r2SCAN+rVV10 gives SrRu2Ga5 [Immm] (+4.5% shear strain between [010] and [100]) a D(E) averaged from about 0.2 eV below to about 0.2 eV above EF of 0.507 states/eV per atom.
DFT-LDA gives ZnGaAlSe3Te [P1] (remark: doubtful: it includes the strain energy of another functional's geometry) a formation energy of -0.60 eV per atom.